First-principles data

DFT-HSE06 gives Cs2AsCl5 (I4mm) a calculated smallest valence-to-conduction band separation at the same k-point of 4.31 eV.
r²SCAN, with faces that a learned potential relaxed and DFT didn't predicts that TiPt8 (I4/mmm) has an E_form of a 5 nm particle from MLFF-relaxed slabs not re-relaxed in DFT of -0.190 eV atom⁻¹.
r²SCAN+U predicts that SrBi6V4O20 (P-1) has a mean atomic volume of 14.9 Å³/atom.
DFT-r2SCAN predicts that Sr3La(CN2)2F5 (Cm) has a formation energy of -2.59 eV atom⁻¹.
DFT-r2SCAN predicts that WC-type ZrTe has a calculated density of 7.49 g/cc, a formation energy with respect to competing phases of -25 meV/atom, a cohesive energy Ec of 5.02 eV atom⁻¹ and a DOS at EF of 0.12 per eV per atom.
the study of doping limits (r²SCAN+rVV10, against HSE06's band edges) predicts that HgGa₄As₄Se (#160) has an upper limit of the Fermi level under n-type doping, measured down from the CBM of 0.05 eV and a p-type pinning energy relative to the VBM of 0.54 eV.
DFT-r2SCAN predicts that Mn₃FeAl₄ (#123) has a formation energy E_f of the most favorable swap defect between two different elements of -0.24 eV.
DFT-r2SCAN gives Ag₂Zn₂Al (#15) a mean atomic volume of 15.6 Å³/atom.
r²SCAN+U gives Sc₃CrO₆ (#148) (remark: the magnetic order is undecided) a highest magnetic moment on any atom of 2.46 Bohr magnetons, a magnetization of 0.31 T and an energy of the lowest non-ferromagnetic order relative to the ferromagnetic state of 0.0 meV per magnetic atom.
DFT-r2SCAN predicts that Sr₃CaTi₄O₁₂ (#6) has a bulk modulus B0 of 152 GPa.
DFT-r2SCAN gives Zr₂N (#136) a bulk modulus B0 of 184 GPa.
r²SCAN+rVV10 gives the (10-12) surface of NaGeP (P63mc) (remark: may be polar) an E_surf of 0.86 J/m2.
DFT-r2SCAN gives Sc₁₆Co₂₄Ir₇Pd (#12) a bulk modulus B0 of 155 GPa.
DFT-r2SCAN gives a TaNi₃Pt₄(001) slab (#139) an E_surf of 2.02 J/m2.
DFT-r2SCAN predicts that CaY2O4 (Fd-3m) has a formation energy of -3.63 eV atom⁻¹.
DFT-r2SCAN gives rock-salt ZrB a magnetic moment of 0.00 μB/atom.
DFT-r2SCAN gives KBiTe₂ (#166) a calculated density of 5.61 g/cc, a formation energy with respect to competing phases of -54 meV/atom and a cohesive energy Ec of 2.65 eV atom⁻¹.
DFT-r2SCAN predicts that TlZrTe₂ (#164) has a mean atomic volume of 31.1 Å³/atom.
DFT-r2SCAN gives a TiTa₂Mo(001) slab (#71) an E_surf of 2.62 J/m2.
DFT-r2SCAN gives HoRhO₃ (#62) a formation energy of -2.48 eV atom⁻¹.
DFT-r2SCAN predicts that an isolated P solute atom in Hf₄SiC₂ (#63) has a solution energy of P of -2.57 eV, a solution energy of P referenced to its chemical potential at saturation of -0.04 eV and a volume change per P solute atom of -2.3 Å^3.
DFT-r2SCAN predicts that a Ca₃₂Ti₇WN₃₂(011) slab (#1) (remark: may be polar) has an E_surf of 0.97 J/m2.
DFT-r2SCAN gives Sr₅ZrTi₄O₁₅ (#166) a magnetic moment of 0.00 μB/atom.
DFT-r2SCAN gives CaPd₂Si₂ (#139) (metal: Ca) a reduction potential vs. Ca of 0.50 V, a Ca capacity of the first reduction step of 116 mAh/g, an upper limit of the electrochemical stability window vs. Ca of 1.01 V and a theoretical Ca capacity of the first oxidation plateau of 116 mAh/g.